DFT results

PBEsol, with HSE06's band energies predicts that pseudobrookite Sc₂TiO₅ (carriers: holes) has a full-matrix-element hole mobility along the axis where it is largest of 30 cm²/Vs, a product of the hole mobility and the 3/2 power of the relative DOS effective mass of 74 cm²/Vs, a hole momentum relaxation time of 16 fs, a magnitude of the thermoelectric power α for hole doping of 10¹⁸ cm⁻³ within that model of 560 μV K⁻¹, a relative contribution of acoustic modes to the resistivity of holes, to the nearest 5% of 0.00 % and a hole density-of-states effective mass (HSE06 bands) of 2.60 m0.